DFT results

Within rev-vdW-DF2, the band of the O-H stretch of hydrogen-bonded OH bonded to two Al and Ru (the lower in wavenumber of 2 such; one mode per cell) at the reacting site after the step O-H* + Ru(EtCp)2 → O-Ru(EtCp)* + EtCpH on hydroxylated α-Al2O3(0001) with a bridging OH density of 15.3 nm⁻² (A_cell = 1.4 nm²) (remark: the product may have lower forms) is found to have a mean bond length ⟨r⟩ of the stretching bonds of 0.991 angstrom.
The band of the La-O stretch of OH bonded to La (one mode per cell) at the reacting site before the step La-O-H* + HfCl4 → La-O-HfCl3* + HCl (earlier: LaCp3 binds at O-H and loses Cp as CpH, then H2O replaces the grafted group's Cp with OH, releasing CpH (twice)) on SiO2(101) (α-cristobalite, 4.9 single silanols/nm²) (A_cell = 1.6 nm²) was studied in r²SCAN+rVV10 (remark: other bonds also changed, which the equation doesn't show), where its mean bond length ⟨r⟩ of the stretching bonds equals 2.141 angstrom and its Cartesian spring constant between the bonded atoms along the internuclear axis equals 14.2 eV/Å².
Within rev-vdW-DF2, the band of the antisymmetric C-H stretch of CH2 bonded to C and N (one mode per cell) at the reacting site after the step Si-H* + Hf(NEtMe)4 → Si-Hf(NEtMe)3* + HNEtMe on (2×1)-reconstructed Si0.5Ge0.5(100) surface with each dimer atom capped by a single H (A_cell = 1.2 nm²) (remark: one random arrangement of the alloy; the product may have lower forms) is found to have a mean bond length ⟨r⟩ of the stretching bonds of 1.113 angstrom.
The band of the antisymmetric N-C stretch of CH3 bonded to N (one mode per cell) at the reacting site after the step SiMe3(NMe2) → SiMe3* + NMe2* on bare GaAs(110) (1.4 nm² cell) was studied in PBEsol (remark: the product may have lower forms), where its mean bond length ⟨r⟩ of the stretching bonds equals 1.438 angstrom.
The band of the C-H stretch of CH2 bonded to C and Ga (the lower in wavenumber of 2 such; one mode per cell) at the reacting site after the step O-H* + GaEt3 → O-GaEt2* + C2H6 on HfO2(-111) (monoclinic, hydroxylated, terminal OH 2.3/nm², bridging OH 2.3/nm²) (A_cell = 1.3 nm²) was studied in PBEsol (remark: the product may have lower forms), where its mean bond length ⟨r⟩ of the stretching bonds equals 1.113 angstrom.
Within rev-vdW-DF2, the band of the O-H stretch of OH bonded to two Zn (one mode per cell) at the reacting site before the step O-H* + O-ZnEt* → (O)2Zn* + C2H6 (earlier: ZnEt2 binds at O-H and loses Et as C2H6) on a-InGaZnO4 with 6.9 surface OH sites per nm² (A_cell = 1.2 nm²) (remark: one small patch, and a learned potential made the glass) is found to have a mean bond length ⟨r⟩ of the stretching bonds of 0.982 angstrom.
Within r²SCAN+rVV10, the band of the W-F stretch of F bonded to W (one mode per cell) at the reacting site before the step WF5* → WF4* + F* (earlier: WF6 dissociates at its bond to F) on bare Mo(110) (1.1 nm² cell) is found to have a mean bond length ⟨r⟩ of the stretching bonds of 1.912 angstrom and a Cartesian spring constant between the bonded atoms along the internuclear axis of 22.7 eV/Å².
The band of the antisymmetric C-H stretch of CH3 bonded to C (one mode per cell) at the reacting site after the step Pt(MeCp)Me3 → Pt(MeCp)Me2* + Me* on pristine Ir(111) slab (A_cell = 1.0 nm²) was studied in r²SCAN+rVV10 (remark: other bonds also changed, which the equation doesn't show; the product may have lower forms), where its mean bond length ⟨r⟩ of the stretching bonds equals 1.093 angstrom and its Cartesian spring constant between the bonded atoms along the internuclear axis equals 30.0 eV/Å².
Within PBEsol, the band of the Ge-H stretch of GeH bonded to three Ge (one mode per cell) beside the reacting site before the step GeH4(g) → GeH3* + H* (at two bonded surface atoms (bare Ge and bare Ge)) on otherwise H-covered Ge(110) (1.4 nm² cell) is found to have a mean bond length ⟨r⟩ of the stretching bonds of 1.558 angstrom.
The band of the antisymmetric Ge-H stretch of GeH3 bonded to Ge (2 modes per cell) at the reacting site after the step Ge2H6(g) → GeH3* + GeH3* (at two bonded surface atoms (bare Ge and bare Ge)) on (110)-oriented silicon with hydrogen surface termination outside the reaction site (A_cell = 1.3 nm²) was studied in PBEsol (remark: the product may have lower forms), where its mean bond length ⟨r⟩ of the stretching bonds equals 1.539 angstrom.
Within PBEsol, the band of the symmetric Ge-F stretch of F bonded to two Ge (6 modes per cell) on fluorinated rutile GeO2(110), with 5.6 terminal F and 5.6 bridging F per nm² (A_cell = 1.1 nm²) is found to have a mean bond length ⟨r⟩ of the stretching bonds of 1.929 angstrom.
Within rev-vdW-DF2, the band of the C-H stretch of CH3 bonded to N (the higher in wavenumber of 2 such; 2 modes per cell) at the reacting site before the step SiMe3* → SiMe2* + Me* (earlier: SiMe3(NMe2) dissociates at its bond to NMe2) on pristine Ru(0001) slab (A_cell = 1.0 nm²) is found to have a mean bond length ⟨r⟩ of the stretching bonds of 1.109 angstrom.
Within PBEsol, the band of the Hf-N stretch of NH bonded to Al and Hf (mixed with the Hf-N stretch of NH2 bonded to Hf; one mode per cell) at the reacting site before the step N-H* + N-Hf(NH2)3* → (N)2Hf(NH2)2* + NH3 (earlier: HfCl4 binds at N-H and loses Cl as HCl, then NH3 replaces the grafted group's Cl with NH2, releasing HCl (three times)) on (NH2 + H)/AlN(10-10) at full coverage (one NH2 atop each surface Al, one H atop each surface N) (A_cell = 0.9 nm²) (remark: another conformer than in r2SCAN+rVV10) is found to have a mean bond length ⟨r⟩ of the stretching bonds of 2.038 angstrom.
Within r²SCAN+rVV10, the band of the Si-N stretch of NH2 bonded to Si (2 modes per cell) at the reacting site after the step N-H* + HfCl4 → N-HfCl3* + HCl on β-Si3N4(10-10) functionalized with NH2 at 4.5/nm² and NH at 4.5/nm² (A_cell = 1.3 nm²) (remark: the product may have lower forms) is found to have a mean bond length ⟨r⟩ of the stretching bonds of 1.730 angstrom and a Cartesian spring constant between the bonded atoms along the internuclear axis of 19.8 eV/Å².
The band of the symmetric C-H stretch of CH3 bonded to C (2 modes per cell) at the reacting site after the step Ru(dmbd)(CO)3 → Ru(dmbd)(CO)2* + CO* (dmbd = 2,3-dimethylbutadiene) on bare W(110) (1.1 nm² cell) was studied in PBEsol (remark: the product may have lower forms), where its mean bond length ⟨r⟩ of the stretching bonds equals 1.107 angstrom.